1. Cd8S4SeTe3 (Cm): PET-MAD-S 1.6 (machine-learned potential) formation energy -0.69 eV/atom
2. CuCaAs (P-6m2): r2SCAN+rVV10 (remark: doubtful: it includes the strain energy of another functional's geometry) formation energy -0.90 eV/atom